First-principles data

Crystal  Space group  System  Functional  Energy relative to the unstrained cell [meV/atom]  Mean in-plane stress, positive in tension [GPa]
ordered Sn<sub>0.5</sub>Si<sub>0.5</sub>O<sub>2</sub>  P2<sub>1</sub>, no. 4  +1% biaxial strain in the (010) plane  SevenNet-l3i5+D3(BJ) (machine-learned potential)  0.525  0.570